Task: estimate the DFT-r2SCAN result for a two-dimensional crystal of ordered InSe<sub>0.5</sub>S<sub>0.5</sub> (P-3m1, #164) (thickness of 2 layers).
Answer: ionisation energy 6.23 eV